DFT results

Compound & Symmetry & Case & Method & Remark & Result \\
\hline
Fe16CoPt11Ni4 & Cm & - & r²SCAN & - & density of states within about 0.4 eV of the Fermi level 0.636 states/eV per atom; spin polarisation near the Fermi level -57.36 %; largest spin moment on one atom 3.270 μB \\
Lu2Ni2In & P4/mbm & Hg substituting for In, 1 in 6 & r²SCAN & - & density of states within about 0.4 eV of the Fermi level 0.639 states/eV per atom \\
Zr3NbTe8 & R-3m & Ta substituting for Nb, 1 in 4 & r2SCAN+D3(BJ) & - & density of states within about 0.4 eV of the Fermi level 0.411 states/eV per atom \\
La$_{3}$Y$_{3}$P$_{2}$S$_{4}$ & Cm & - & r²SCAN & - & density of states within about 0.4 eV of the Fermi level 0.398 states/eV per atom; energy of mixing from Y3PS2 and La3PS2 in the C2/m structure 18.78 meV/atom \\
intermetallic Nb$_{3}$V$_{8}$Al & P3m1 & W-for-vanadium substitution (W$_\text{V}$) (site 2 of 4), 1/24 substitution & GGA-PBEsol & - & density of states within about 0.4 eV of the Fermi level 1.094 states/eV per atom \\
Ta4FePt & P4/mcc & neutral Pt-on-Ta antisite, 24-atom cell & GGA-PBEsol & - & density of states within about 0.4 eV of the Fermi level 0.894 states/eV per atom \\
Mn2Pd4SnSb & R-3m & Cr substituting for Mn, 1 in 8 & r2SCAN+rVV10 & - & density of states within about 0.4 eV of the Fermi level 0.394 states/eV per atom; spin polarisation near the Fermi level -2.78 %; net spin moment of the cell 34.91 μB; largest spin moment on one atom 4.296 μB \\
BaYCuNiO5 & P4mm & Fe substituting for Cu, 1 in 4 & GGA-PBEsol & doubtful & density of states within about 0.4 eV of the Fermi level 0.367 states/eV per atom; spin polarisation near the Fermi level 7.05 %; net spin moment of the cell 5.135 μB; largest spin moment on one atom 2.693 μB \\
Sr8Sb5Te & I-4 & Bi substituting for Sb (site 1 of 2), 1 in 10 & r2SCAN+SOC & - & density of states within about 0.4 eV of the Fermi level 0.452 states/eV per atom \\
strontium manganese nitride (Sr$_{3}$MnN$_{3}$) & P6$_{3}$/m & - & HSE & doubtful: the run may have ended in a false, metastable or unconverged electronic or spin state & density of states within about 0.4 eV of the Fermi level 0.240 states/eV per atom; spin polarisation near the Fermi level 94.12 % \\
lanthanum tin germanide (La$_{6}$SnGe) & P4/mmm & neutral Ge vacancy (VGe), 32-atom supercell & GGA-PBEsol & - & density of states within about 0.4 eV of the Fermi level 1.213 states/eV per atom \\
intermetallic Ta$_{3}$W$_{4}$Mo$_{2}$ & P-3m1 & neutral Ta-on-W antisite defect (TaW) (next to 3 Mo, 4 Ta and 1 W), 36-atom supercell & MS-B86bl & - & density of states within about 0.4 eV of the Fermi level 0.542 states/eV per atom \\
Au2CuSn3 & Cmcm & Pt substituting for Au, 12.5% Pt & HSE & - & density of states within about 0.4 eV of the Fermi level 0.316 states/eV per atom \\
niobium sulfide (Nb$_{3}$S$_{4}$) & P6$_{3}$/m & - & r2SCAN+SOC & - & density of states within about 0.4 eV of the Fermi level 0.417 states/eV per atom \\
CaF2-type platinum dialuminide & - & Sb-for-Pt substitution (SbPt), 1/16 substitution & HSE & - & density of states within about 0.4 eV of the Fermi level 0.311 states/eV per atom \\
Ta3Cr8Ga & P3m1 & - & BLYP & - & density of states within about 0.4 eV of the Fermi level 0.847 states/eV per atom \\
Y2TeSe & P63/mmc & S substituting for Se, 1 in 8 & r2SCAN+D3(BJ)-ATM+SOC & - & density of states within about 0.4 eV of the Fermi level 0.350 states/eV per atom \\
GdNiZn & P31m & - & HSEsol & - & density of states within about 0.4 eV of the Fermi level 0.529 states/eV per atom; spin polarisation near the Fermi level 7.38 %; largest spin moment on one atom 7.163 μB \\
strontium niobium oxide (Sr$_{3}$Nb$_{2}$O$_{7}$) & I4/mmm & vanadium-for-Nb substitution, 1/4 substitution & HISS & - & density of states within about 0.4 eV of the Fermi level 0.049 states/eV per atom; spin polarisation near the Fermi level -5.26 %; net spin moment of the cell 3.167 μB; largest spin moment on one atom 2.264 μB \\
intermetallic YPd$_{4}$Zn$_{8}$ & C2/m & neutral Pd vacancy (VPd) (site 2 of 2), 26-atom supercell & HSEsol & - & density of states within about 0.4 eV of the Fermi level 0.391 states/eV per atom \\
TaMoSiC$_{3}$ & P3m1 & - & r²SCAN & - & density of states within about 0.4 eV of the Fermi level 0.451 states/eV per atom \\
iridium boride (IrB$_{3}$) & P6$_{3}$/mmc & neutral Ir vacancy (VIr), 32-atom supercell & HSE & - & density of states within about 0.4 eV of the Fermi level 0.231 states/eV per atom \\
intermetallic Hf$_{3}$Rh$_{4}$In & R-3m & neutral Rh vacancy (VRh) (8-fold site), 32-atom supercell & r²SCAN & - & density of states within about 0.4 eV of the Fermi level 0.591 states/eV per atom \\
Y$_{2}$Cu$_{2}$GeSn & P3m1 & neutral Cu vacancy (VCu) (7-fold site), 24-atom supercell & r²SCAN & - & density of states within about 0.4 eV of the Fermi level 0.234 states/eV per atom \\
hafnium zirconium silver nitride (Hf$_{2}$ZrAgN) & P4/mmm & neutral interstitial B (B$_\text{i}$), 30-atom supercell & r²SCAN & - & density of states within about 0.4 eV of the Fermi level 0.441 states/eV per atom \\
intermetallic Mg$_{4}$GaSn$_{3}$ & P4/mmm & neutral Sn vacancy (VSn) (site 2 of 2), 32-atom supercell & HSE & doubtful & density of states within about 0.4 eV of the Fermi level 0.368 states/eV per atom \\
palladium gold arsenide (Pd$_{5}$AuAs) & P4/mmm & - & vdW-DF-C09 & - & density of states within about 0.4 eV of the Fermi level 0.537 states/eV per atom \\
tungsten iron boride (W$_{3}$FeB$_{3}$) & Cmcm & - & r2SCAN+SOC & - & density of states within about 0.4 eV of the Fermi level 0.490 states/eV per atom \\
intermetallic Pd$_{2}$Al & Pnma & Fe-for-Pd substitution (FePd) (site 2 of 2), 1/16 substitution & r²SCAN & - & density of states within about 0.4 eV of the Fermi level 0.362 states/eV per atom; spin polarisation near the Fermi level -11.73 %; net spin moment of the cell 3.426 μB; largest spin moment on one atom 3.176 μB \\
Heusler FeCo$_{2}$Ga & - & Ir-for-Co substitution (IrCo), 1/16 substitution & LDA & - & density of states within about 0.4 eV of the Fermi level 0.761 states/eV per atom; spin polarisation near the Fermi level -39.70 %; net spin moment of the cell 39.26 μB; largest spin moment on one atom 2.690 μB \\
L10 CoPt & P4/mmm & Y substituting for Pt, 1 in 16 & HSE & - & density of states within about 0.4 eV of the Fermi level 0.322 states/eV per atom; spin polarisation near the Fermi level -38.01 %; net spin moment of the cell 41.09 μB; largest spin moment on one atom 2.454 μB \\
CoTl$_{2}$GeO$_{6}$ & R3 & Pb-for-Tl substitution (PbTl) (site 2 of 2), 1/8 substitution & GGA-PBEsol & doubtful: two programs disagree under PBEsol & density of states within about 0.4 eV of the Fermi level 0.367 states/eV per atom; spin polarisation near the Fermi level -79.07 %; net spin moment of the cell 13.05 μB \\